Simulation summary

formula & space group & case & method & remark & result \\
\hline
Ga$_4$InNAs$_4$(010) slab & Cm, no. 8 & d$_{slab}$ = 5.9 Å & HISS+SOC & - & calculated minimum vertical band gap 1.660 eV \\
Ta2WMoS8 & P-6m2 & Sb substituting for S (site 2 of 4), 3.12% Sb & r²SCAN+D3(BJ) & - & density of states within about 0.4 eV of the Fermi energy 0.419 states/eV per atom \\
Pt$_3$RhSb$_8$(0001) slab & R$\bar{3}$, no. 148 & d$_{slab}$ = 11.1 Å & r2SCAN & - & work function 4.59 eV \\
In$_3$ScY$_2$Se$_6$ & C2/m, no. 12 & Cd on the In site (site 2 of 2), 1/12 substitution & MS1 & doubtful: the moment doesn't fit the electron count, so bands are partly filled on this k-mesh & net spin magnetisation per cell 0.750 μ_B; largest atomic spin magnetic moment 0.212 μ_B \\